crystal & system & theory & remark & O 1s XPS binding energy shift (initial-state approximation) referenced to the mean of all O sites in the defect-free film [eV] & initial-state chemical shift of the O 1s XPS binding energy from the same atom's defect-free value [eV] \\
\hline
a-In–Ga–Zn–O with cation ratio In:Ga:Zn = 2:3:1 & O atom (bonded to 1 In, 1 Ga and 1 Zn; to 1 In, 1 Ga and 2 Zn without the defect; 2.85 Å from the defect) at an O vacancy holding one H (charge +1; as H on metal; the missing O was bonded to 2 In and 2 Ga; nearest metals Ga at 1.9 Å, In at 2.3 Å, Ga at 2.5 Å, In at 2.8 Å and Ga at 3.6 Å) & r2SCAN & not checked against measurements; a learned potential made the glass; without the cell's charged background, about 0.2 eV higher per unit of positive charge; with the core hole its sign may differ & -0.43 & -0.29 \\